DFT results

formula  symmetry  case  theory  remark  result
OH-terminated amorphous InGaZnO4 (6.9 OH nm⁻²)  -  reaction O-H* + MoO2Cl2 → O-MoOCl2(OH)*, at a gas pressure of 10 Pa, in a 1.16 nm² simulation cell  transition-state theory on optB88-vdW//r2SCAN+rVV10  r2SCAN+rVV10 missed its lab check on sticking probabilities; a lower path may exist; one patch of a glass that a learned potential made; the adsorbed molecule has a nearly broken bond; the slab has a lower form; with estimated vibrations  lg(k/s⁻¹) for the reaction starting from the adsorbed state, 250 °C 6.5
Si(100) 2×1 with both atoms of every dimer bearing one Br  -  etch step (*Si)2(*SiBr)SiBr → the surface without it + SiBr2(g) (SiBr2 leaving, with its neighbour's Br), surface area of 1.18 nm² per cell  rev-vdW-DF2//r2SCAN+rVV10  r2SCAN+rVV10 missed its lab check on desorption; for the first to leave a perfect terrace; other bonds change too  reaction energy including product desorption 4.82 eV
the gas-phase dissociative ionization e⁻ + TeHF → TeH⁺ + F + 2 e⁻  -  -  PBE0-D3(BJ)//ωB97X-D3(BJ)  not checked against measurements  Eth (thermochemical, 0 K) 12.34 eV
wurtzite gallium mononitride  P63mc  interstitial Ni (Ni_i), charge +2, spin 1, about C3v symmetry, nucleus: Ni with 6 N at 2.08 to 2.33 Å and 6 Ga at 2.29 to 2.63 Å, part of the defect and with the most spin  r2SCAN on HSE06 geometries  -  net unpaired spin inside the atomic Voronoi polyhedron 1.408 electrons
ferroelectric orthorhombic hafnium(IV) oxide  -  oxygen divacancy (V_O–V_O), q = -1, S = 1/2, 4-fold and 4-fold coordinated O sites with mean Hf–O distances of 2.18 and 2.18 Å, approximate C1 symmetry  HSE06  this charge is never the stable one; the electron may be partly the host's own  net unpaired spin on all hafnium atoms combined 0.72 electrons; net unpaired spin on all oxygen atoms combined 0.28 electrons
bare, unpassivated NiSi(010) (space group No. 62, Pnma setting, b shortest)  -  surface Si atom (bonded to 4 Ni and Si, and to C and Co of the adsorbate; 0.1 Å above the adsorbate-free surface's top heavy atom) beside intact adsorbed CoCp(CO)2, surface coverage 0.89 nm⁻²  r2SCAN ΔSCF on r2SCAN+rVV10 geometries  its lab check passed, but had no case like this; the thin slab distorts; the surface is metastable, as it has a lower form; partly dissociated, with a bond stretched by over 18%; a bond of the surface opens  binding energy of the Si 2p3/2 photoemission line (zero at the Fermi level, calibrated using one measured line) 99.38 eV; EB(Si 2p3/2) − EB(substrate Si 2p3/2) -0.18 eV; ΔBE_initial(Si 2p3/2) vs. substrate peak -0.18 eV; final-state (screening) contribution to the Si 2p3/2 binding energy shift from the substrate line 0.00 eV
free-standing (010) slab of monoclinic (P21/c) ZrO2 with 6 cation layers  -  double-sided HCl adsorption, 2 per side per 27 Å² cell  HSE06 on r2SCAN+rVV10 geometries  this method missed its lab check; sensitive to the arrangement of H; the k-mesh can miss a band edge  depth of the bulk valence band maximum below the average of the two surface vacuum levels 9.26 eV
4H-carborundum  -  interstitial Rh (Rh_i), net spin moment: 2 μB for charge +1, 1 μB for charge 0, metastable defect configuration for charge 0  HISS  the spin is unsure; one vibration describes it poorly; such values missed their lab check  SHR in charge state +1, from the geometry of charge state 0 37; effective harmonic phonon energy of the q = +1 potential energy curve in the +1/0 configuration coordinate diagram 27 meV; SHR in charge state 0, from the geometry of charge state +1 54; effective harmonic phonon energy of the q = 0 potential energy curve in the +1/0 configuration coordinate diagram 22 meV; FWHM at 0 K of the luminescence from hole capture by a centre of charge 0 0.26 eV
SOCl2 on unpassivated, bare Ir(111)  -  coverage 0.98 per nm², reacted: split into SO (on Ir) and 2 × Cl (on Ir), 2 S-Cl bonds opened  rev-vdW-DF2  -  shortest bond length between an S atom of the adsorbate and an Ir atom of the surface 2.30 Å
alpha-quartz silicon(IV) oxide  P3221  C-C pair (C_O–C_Si), charge -1, spin 1/2, about C1 symmetry, nucleus: C with 3 O at 1.39 to 1.42 Å and 1 C at 1.50 Å, part of the defect, 1.5 Å from the atom with the most spin  HSE06  this charge is never the stable one  A_iso(¹³C) -30.2 MHz; dipolar ¹³C hyperfine coupling constant T (A∥ = a_iso + 2T) 1.60 MHz; net unpaired spin inside the atomic Voronoi polyhedron 0.008 electrons; site-projected net spin of s character (PAW sphere) -0.004 electrons; p-orbital spin population in the atom's PAW sphere -0.012 electrons
Cu adatom on Mo(110)  -  -  RPBE  the same calculation in r2SCAN+rVV10 missed its lab check on metal adatoms  adsorption energy relative to the free atom (negative = bound) -2.930 eV
amorphous ternary oxide containing gallium and zinc in a mole ratio of 5 to 1  -  Ga atom (bonded to 4 O; 2.48 Å from the defect) at an O vacancy holding one H (charge +1; as H on metal; the missing O was bonded to 3 Ga; nearest metals Ga at 2.0 Å, Ga at 2.4 Å, Ga at 2.5 Å, Ga at 3.1 Å and Zn at 3.5 Å)  r2SCAN  such values missed their lab check; a learned potential made the glass  ⁷¹Ga quadrupole coupling constant (C_Q) -26.8 MHz; η (EFG) 0.64
wurtzite AlN with Sr on 25% of the cation sites and Ti on 25% of the cation sites  -  stress-free, one quasi-random Al24Sr12Ti12N48 cell, single domain  r2SCAN  not checked against measurements  piezoelectric constant e33 1.40 C/m²; piezoelectric constant e31 -0.28 C/m²; piezoelectric constant e15 -0.26 C/m²; effective piezoelectric stress coefficient e31,f of a clamped film -0.97 C/m²
InP(001)-(2×2):H  -  reaction Si2H6(g) + H* → SiH3* + SiH4(g) (exchange with a surface group; the molecule's Si atom bonds to the surface group's H atom, and the rest of the molecule stays on the surface) at a surface P atom, one H on each dimer, 1.39 nm² cell  RPBE//r2SCAN+rVV10  not checked against measurements  energy change on reactant adsorption (adsorbed minus separated) 0.27 eV; overall reaction energy ΔE (isolated reactants → isolated products) 0.18 eV; ΔE (separated reactants → adsorbed products, before desorption) 0.19 eV; energy required to desorb the gaseous product -0.01 eV
bond-breaking step that turns adsorbed CH3C(C)CH3 into adsorbed CH3C(C)CH2 plus hydrogen adatom on Al/Co-terminated CoAl(110)  -  -  optB88-vdW//rev-vdW-DF2  not checked against measurements  surface reaction energy ΔE, each adsorbate in its own cell 0.03 eV
gas-phase reaction ZnH(nPr) → ZnH2 + propene  -  -  PBE0-D3(BJ)  -  magnitude of the imaginary frequency at the transition state 813 cm^-1; length of the C-H bond being cleaved at the first-order saddle point 1.677 Å; length of the Zn-C bond being cleaved at the first-order saddle point 2.082 Å; forming Zn-H bond length in the transition state 1.658 Å
carbon-doped oxide (SiCOH) with two CH3 for every three Si (amorphous Si27C18O45H54 model)  -  reaction Si-O + H2O → Si-OH + H-O of one molecule with one Si-O bond, one typical bond, r = 1.63 Å, θ(Si–O–Si) = 145°, nearest neighbors of attacked Si: 3 O and 1 C, of leaving O: 2 Si  r2SCAN on r2SCAN+rVV10 geometries  barely checked against measurements; the glass is a bond-switching model; probably about 0.2 eV too low, to judge by coupled cluster on molecules  reaction barrier measured from the free molecule and the empty glass 1.55 eV; ΔE‡ relative to the molecule's lowest minimum beside the bond 1.86 eV
the gas-phase silylation TiI4 + SiH4 → Ti(SiH3)I3 + HI  -  -  ωB97M-V//ωB97X-D3(BJ)  not checked against measurements  activation enthalpy at 298 K relative to the separated reactants on the singlet surface 181.0 kJ mol⁻¹
HCOO/Ru(10-11)  -  in-plane cell area 0.93 nm²  rev-vdW-DF2  -  work function at an adsorbate density of 1.1 nm⁻² 4.89 eV; Δq_Bader per adsorbate (mean, negative for electron gain) at 1.1 nm⁻² -0.58 e; work function at an adsorbate density of 2.2 nm⁻² 4.62 eV; Δq_Bader per adsorbate (mean, negative for electron gain) at 2.2 nm⁻² -0.57 e; work function at an adsorbate density of 3.2 nm⁻² 4.37 eV; Δq_Bader per adsorbate (mean, negative for electron gain) at 3.2 nm⁻² -0.58 e
gaseous BCl(NMe2)2  -  name: chlorobis(dimethylamino)borane  ωB97X-D3(BJ)  -  Hirshfeld charge on B 0.18 e; Hirshfeld charge on Cl -0.13 e; Hirshfeld charge q(NMe2) of each dimethylamido ligand -0.03 e
amorphous In-Ga-Zn-O (In:Ga:Zn = 4:1:1)  -  random atom, non-defective  LAK ΔSCF on r2SCAN geometries  not checked against measurements; a learned potential made the glass  ΔEB(O 1s) relative to the O average in the defect-free film (mean of the 3 sites coordinated to 3 In) -0.26 eV; chemical shift of the O 1s binding energy with respect to its average in the defect-free film, averaged over the 8 O atoms bound to 3 In and 1 Zn -0.08 eV; ΔEB(O 1s) relative to the O average in the defect-free film (mean of the 3 sites coordinated to 4 In) -0.20 eV; Zn 2p BE shift vs. the defect-free film's Zn mean (average of 8 sites) -0.03 eV; Zn 2p BE shift vs. the defect-free film's Zn mean (lowest of 8 sites) -0.35 eV; Zn 2p core-level shift (CLS) from the mean Zn 2p BE of the defect-free film, maximum across 8 sites 0.29 eV
clean GaAs(001)-c(4×4)β  -  reaction H2S(g) → SH* + H* (dissociative adsorption) at the two atoms of one dimer (bare As and bare As), the dimer is the middle one of its block, 1.28 nm² cell  transition-state theory on RPBE//r2SCAN+rVV10  r2SCAN+rVV10 missed its lab check on barriers  log10 of the reaction rate per free site in s⁻¹ from the gas at 1 Torr and 400 °C -8.6; log10 of the reaction rate per free site in s⁻¹ from the gas at 1 Torr and 550 °C -6.5; log10 of the reaction rate per free site in s⁻¹ from the gas at 1 Torr and 700 °C -5.0
amorphous In-Ga-Zn-O (In:Ga:Zn = 1:1:4)  -  O atom (bonded to 1 In and 3 Zn; 3.30 Å from the defect) at interstitial H (charge +1; as a hydroxyl; nearest metals Zn at 2.4 Å, Ga at 2.5 Å, Zn at 2.7 Å, Zn at 2.7 Å and Zn at 2.7 Å)  r2SCAN  not checked against measurements; a learned potential made the glass; includes a lasting rearrangement of the glass; without the cell's charged background, about 0.2 eV higher per unit of positive charge; with the core hole its sign may differ  initial-state chemical shift of the O 1s binding energy from its mean in the defect-free film 0.01 eV; defect-induced initial-state shift in the O 1s binding energy of the same atom 0.06 eV
anatase-phase TiO2 with 1 Al substituted for Ti and 1 Li inserted interstitially in a cell of 8 formula units  -  lowest-energy arrangement identified, zero stress, space group P222, ideal anatase setting with a ≤ b, monodomain, clamped (constant-strain) response at 0 K  PBEsol  the same calculation in r2SCAN+rVV10 missed its lab check  average static dielectric constant 53.4; static dielectric tensor component εaa 63.9; static dielectric tensor component εbb 63.9; static permittivity parallel to the c axis 32.6
shorted parallel-plate capacitor made of (0001)-oriented WZ Al0.75Sc0.25N and (111)-oriented, nitrogen-terminated ZrN electrodes  -  8 cation planes thick, ordered alloy with zigzag chains of the rarer cation, rock-salt ZrN strained to fit the film, single domain, at the interface that the polarization points toward  r2SCAN+rVV10  not checked against measurements; an electrode reconstructed; an interface reacted  number of contacts per unit area between film Al and electrode Zr atoms 25.1 per nm²; closest Al(film)···Zr(electrode) contact 3.48 Å; average Al(film)–Zr(electrode) contact distance 3.50 Å; number of contacts per unit area between film Sc and electrode Zr atoms 8.4 per nm²; closest Sc(film)···Zr(electrode) contact 3.59 Å; average Sc(film)–Zr(electrode) contact distance 3.60 Å
elementary step MoOCl4* + * → MoOCl3* + Cl* on tetragonal MoSi2(112) with Si termination  -  -  rev-vdW-DF2  this method missed its lab check; the surface itself rearranges; the barrier may be too low, as DFT didn't follow the whole path; it probably has a faster way to split  energy barrier for the surface reaction from the adsorbed initial state 0.19 eV; apparent activation barrier, referenced to the gas-phase reactant -2.72 eV
polar orthorhombic (Pca21) ZrO2 with Ca on 3.12% of the cation sites and compensating vacancies on 1.56% of the O sites  -  (001) film at -1% biaxial strain, one quasi-random Zr31CaO63 cell, uniform polarization reversal with the polar and spacer layers swapping roles  r2SCAN+rVV10  this method missed its lab check; real films switch at far lower fields  intrinsic Ec from the steepest slope of the path (forward) 8.0 MV/cm; backward intrinsic coercive field (maximum-slope estimate from the switching path) 7.1 MV/cm
amorphous In-Ga-Zn-O (In:Ga:Zn = 1:3:2)  -  Ga atom (bonded to 4 O; 3.56 Å from the defect) at an O vacancy holding one H (charge +1; as H on metal; the missing O was bonded to 1 In, 1 Ga and 1 Zn; nearest metals Zn at 1.8 Å, In at 2.2 Å, Ga at 2.7 Å, Zn at 3.3 Å and Zn at 3.7 Å)  r2SCAN  not checked against measurements; a learned potential made the glass; without the cell's charged background, about 0.2 eV higher per unit of positive charge; with the core hole its sign may differ  initial-state chemical shift of the Ga 1s binding energy from its mean in the defect-free film -0.10 eV; defect-induced initial-state shift in the Ga 1s binding energy of the same atom 0.02 eV
Ir5Sn7  I4mm  r2SCAN lattice parameters and atomic positions  PBEsol + Boltzmann transport with a constant relaxation time  the same calculation in r2SCAN missed its lab check on Hall coefficients for a constant mean free path  ordinary low-field Hall coefficient RH for B ∥ a at 295 K (negative for electrons) 8.93 ×10⁻¹⁰ m³/C; RH (ordinary, B → 0, B ∥ c, T = 295 K, negative if electron-like) 10.5 ×10⁻¹⁰ m³/C; direction-averaged initial slope dρ_H/dB of the ordinary Hall resistivity at 295 K (negative if electron-like) 9.47 ×10⁻¹⁰ m³/C
aqueous [Ni(C3H2O4)2(H2O)2]²⁻  -  octahedral, triplet, ligand bound by 4 carboxyl O; ligand, in any protonation state: malonate  ωB97M-V/SMD//B3LYP-D4 with 12 explicit outer waters  -  total IAO charge on the outer water molecules -0.43 e
reaction 8 RuAl(s) + Ru3(CO)12(g) → 4 Al2O3(s) + 11 Ru(s) + 12 C(s)  -  -  r2SCAN+rVV10//rev-vdW-DF2  this method missed its lab check, putting depositions too far uphill  reaction energy (electronic) -39.01 eV; Gibbs free energy change at 200 °C for gaseous reactants and products each at 1 bar -35.20 eV; Gibbs free energy change at 300 °C for gaseous reactants and products each at 1 bar -34.44 eV; Gibbs free energy change at 400 °C for gaseous reactants and products each at 1 bar -33.65 eV
aqueous oxidation of the Si-B bond of SiH2(OH)-BH3⁻ (a cluster model of boron-doped silicon) by peracetic acid  -  +3 explicit H2O, 1 M etchant, 1-step oxidation  LC-ωPBE-D3(BJ)/SMD//B3LYP-D4  this method missed its lab check  ΔG‡ at 25 °C (maximum rise in G from the reactants or any prior minimum) 130.2 kJ mol⁻¹; log10 of the per-bond transition state theory rate in s⁻¹ at 25 °C in 1 M etchant -10.0